{"compound": "AgZn2InTe4", "space_group": "I-42m, tetragonal", "system": "substitutional lead impurity at the indium site (PbIn), 1 in 4", "method": "r2SCAN+rVV10", "remark": "doubtful", "net spin moment of the cell [μB]": 0.491, "largest spin moment on one atom [μB]": 0.060}